Calculated properties

According to the study of adsorption in BEEF-vdW (on RPBE's structures), orthorhombic ordered TiGe0.5Si1.5 (131) in No. 20 has a σ_BEEF-vdW(ΔE_ads(O)) of 0.26 eV.

At the the study of adsorption in BEEF-vdW (on RPBE's structures) level, orthorhombic Fe4Ni (001) in No. 69 shows a σ_BEEF-vdW(ΔE_ads(O)) of 0.20 eV.